Calculated properties

* (111)-oriented L12 AgCu3 surface (space group Pm-3m), thickness t = 6.4 Å: rev-vdW-DF2 (remark: doubtful: the k-mesh, or the interpolation on it, may be too coarse) density of electronic states g(E) within roughly 0.2 eV on either side of the Fermi level 0.563 states/eV per atom
* Sc5Pt4Zn (space group P4/mmm): r2SCAN density of electronic states g(E) within roughly 0.2 eV on either side of the Fermi level 0.512 states/eV per atom
* Pt3Sn4 (space group C2/m), (001) surface, 16.2 Å film: mBEEF density of electronic states g(E) within roughly 0.2 eV on either side of the Fermi level 0.436 states/eV per atom
* AgCu2Sn4, (10-11) film, about 7 Å thick (on the ordered crystal's own axes), with Bi for the outermost Sn: r2SCAN density of electronic states g(E) within roughly 0.2 eV on either side of the Fermi level 0.333 states/eV per atom
* ZrTaC2, (010) film, about 9 Å thick, with W for the outermost Ta: PBEsol density of electronic states g(E) within roughly 0.2 eV on either side of the Fermi level 0.297 states/eV per atom
* (100)-oriented Au4In2SnSb surface (space group I4/mmm), thickness t = 5.6 Å: PBEsol (remark: doubtful) density of electronic states g(E) within roughly 0.2 eV on either side of the Fermi level 0.373 states/eV per atom
* ZnAl3, (110) film, about 8 Å thick ({100} on the underlying cubic axes): HSE06 density of electronic states g(E) within roughly 0.2 eV on either side of the Fermi level 0.366 states/eV per atom
* AgSeO3 (space group P21/m), freestanding sheet, 2L: r²SCAN+D3(BJ) density of electronic states g(E) within roughly 0.2 eV on either side of the Fermi level 0.600 states/eV per atom
* Hf4Ru3Ir (space group I4/mmm): HSE06 density of electronic states g(E) within roughly 0.2 eV on either side of the Fermi level 0.391 states/eV per atom
* (010)-oriented Nb2Te3 surface (space group P21/m), thickness t = 7.2 Å: PBEsol density of electronic states g(E) within roughly 0.2 eV on either side of the Fermi level 0.519 states/eV per atom
* (010)-oriented TaNbNi surface (space group Fddd), thickness t = 8.4 Å: MVS density of electronic states g(E) within roughly 0.2 eV on either side of the Fermi level 0.986 states/eV per atom
* (010)-oriented MnFe4 surface (space group Fmmm), thickness t = 7.8 Å: PBEsol (remark: doubtful) density of electronic states g(E) within roughly 0.2 eV on either side of the Fermi level 1.105 states/eV per atom, DOS spin polarization near E_F 3.57 %, maximum local spin moment 2.554 Bohr magnetons
* Ti2WAl (space group Fm-3m): r²SCAN-L density of electronic states g(E) within roughly 0.2 eV on either side of the Fermi level 0.685 states/eV per atom, average band velocity magnitude at E_F 3.156 10⁵ m/s
* (110)-oriented MgNbZn2 surface (space group P4/mmm), thickness t = 4.1 Å: mBEEF (remark: doubtful) density of electronic states g(E) within roughly 0.2 eV on either side of the Fermi level 0.626 states/eV per atom
* (10-10)-oriented HfV2B6 surface (space group P6/mmm), thickness t = 4.6 Å: PBEsol density of electronic states g(E) within roughly 0.2 eV on either side of the Fermi level 0.515 states/eV per atom
* (10-11)-oriented Mg3Ga surface (space group R-3m), thickness t = 10.4 Å: PBEsol (remark: doubtful: the cells may differ in a second way, such as a distortion that only some of them made, so their differences needn't come from the stated change) density of electronic states g(E) within roughly 0.2 eV on either side of the Fermi level 0.344 states/eV per atom
* (010)-oriented V2FePt3 surface (space group Cmmm), thickness t = 11.3 Å: PBEsol (remark: not the ground state; doubtful) density of electronic states g(E) within roughly 0.2 eV on either side of the Fermi level 1.110 states/eV per atom, DOS spin polarization near E_F -18.92 %, maximum local spin moment 2.359 Bohr magnetons
* (110)-oriented Nb4Mo3Cr surface (space group P4/mmm), thickness t = 6.7 Å: PBEsol (remark: doubtful) density of electronic states g(E) within roughly 0.2 eV on either side of the Fermi level 1.082 states/eV per atom, DOS spin polarization near E_F 6.82 %
* 1T-tantalum(IV) telluride (space group P-3m1), freestanding sheet, 4L: r²SCAN+rVV10 density of electronic states g(E) within roughly 0.2 eV on either side of the Fermi level 0.587 states/eV per atom
* (100)-oriented Au5Ag4 surface (space group I4/mmm), thickness t = 8.6 Å: r²SCAN+D4 density of electronic states g(E) within roughly 0.2 eV on either side of the Fermi level 0.285 states/eV per atom
* CoGaGe (space group P4/nmm): BEEF-vdW density of electronic states g(E) within roughly 0.2 eV on either side of the Fermi level 0.365 states/eV per atom, DOS spin polarization near E_F 26.30 %, maximum local spin moment 0.538 Bohr magnetons
* (100)-oriented VIr5 surface (space group Cmmm), thickness t = 7.6 Å: HSE06 density of electronic states g(E) within roughly 0.2 eV on either side of the Fermi level 0.743 states/eV per atom
* Zr2NbAu (space group P4/mmm): LDA density of electronic states g(E) within roughly 0.2 eV on either side of the Fermi level 1.011 states/eV per atom, average band velocity magnitude at E_F 3.699 10⁵ m/s
* Cr8Ru5, (10-11)-oriented film, around 8 angstroms thick, outermost chromium swapped out for iron: PBEsol density of electronic states g(E) within roughly 0.2 eV on either side of the Fermi level 1.313 states/eV per atom, DOS spin polarization near E_F -2.09 %, maximum local spin moment 2.485 Bohr magnetons
* (100)-oriented Gd2CoAl4Ge2 surface (space group I4/mmm), thickness t = 4.1 Å: HSE12s density of electronic states g(E) within roughly 0.2 eV on either side of the Fermi level 0.302 states/eV per atom, DOS spin polarization near E_F -8.94 %, maximum local spin moment 7.191 Bohr magnetons
* Pd7Al3 (space group C2/m): r²SCAN+D3(BJ) density of electronic states g(E) within roughly 0.2 eV on either side of the Fermi level 0.286 states/eV per atom
* (10-10)-oriented Nb4Mo3Ru2 surface (space group P-3m1), thickness t = 7.7 Å: r2SCAN (remark: doubtful) density of electronic states g(E) within roughly 0.2 eV on either side of the Fermi level 0.850 states/eV per atom
* W2N3 (ditungsten trinitride) (space group P63/mmc), freestanding sheet, 1-layer: rVV10 density of electronic states g(E) within roughly 0.2 eV on either side of the Fermi level 0.410 states/eV per atom
* WPd3, (100)-oriented film, t_film ≈ 9 Å, surface ∥ parent {0001}_hex: r2SCAN density of electronic states g(E) within roughly 0.2 eV on either side of the Fermi level 0.790 states/eV per atom
* (101)-oriented Sc3Ru2Al surface (space group P4/mmm), thickness t = 12.3 Å: r²SCAN+SOC density of electronic states g(E) within roughly 0.2 eV on either side of the Fermi level 0.627 states/eV per atom
* (100)-oriented TiNb5 surface (space group Cmmm), thickness t = 9.2 Å: r²SCAN+SOC density of electronic states g(E) within roughly 0.2 eV on either side of the Fermi level 1.389 states/eV per atom
* Zr3NbTe8 (space group R-3m), freestanding sheet, 2L: rVV10 (remark: doubtful) density of electronic states g(E) within roughly 0.2 eV on either side of the Fermi level 0.309 states/eV per atom